## elementary step C2* → 2C* on aluminum-terminated NiAl(100)
r2SCAN+rVV10//rev-vdW-DF2 results
remark: not checked against measurements
reaction energy (each species adsorbed separately): -1.37 eV

## V_O+NH defect near the interface of orthorhombic-phase HfO2(100) on amorphous SiO2, 0.7 Å into the orthorhombic HfO2 from interface 1
TASK results
remark: one site in one model; shallow levels aren't counted; the passivant doesn't stay bonded at the defect; includes a wider rearrangement of the stack; a more oxidized form may be more stable; its depth differs with its charge
stable charge with the Fermi level at the VBM of orthorhombic HfO2: 6 e
stable charge with the Fermi level at the CBM of orthorhombic HfO2: 0.00 e

## ordered Hf0.5Zr0.5O2 [Pc], Ti–N defect pair (Ti_Hf–N_O), an ordered alloy, in its lowest form at each charge
DFT-HSE06 results
remark: not checked against measurements
transition level above valence band (+3/+1): 2.04 eV
pressure coefficient of the transition level's height above the valence band (+3/+1): -8 meV/GPa
pressure coefficient of the transition level's depth below the conduction band (+3/+1): 19 meV/GPa

## O vacancy near the interface of orthorhombic Hf0.5Zr0.5O2(100) on amorphous Al2O3, 2.1 Å into the orthorhombic Hf0.5Zr0.5O2 from interface 1, at a site bonded to 2 Hf + 1 Zr
HISS results
remark: one site in one model; the same calculation in HSE06 missed its lab check
transition level above valence band of orthorhombic Hf0.5Zr0.5O2 (+2/+1): 4.72 eV
transition level above valence band of orthorhombic Hf0.5Zr0.5O2 (+1/0): 5.12 eV
transition level above valence band of orthorhombic Hf0.5Zr0.5O2 (0/-2): 6.12 eV